First-principles data

Crystal & Symmetry & Method & D(E_F) [per eV per atom] \\
\hline
Mn₂Tb₃C₆ & P6₃/m & r2SCAN & 0.19 \\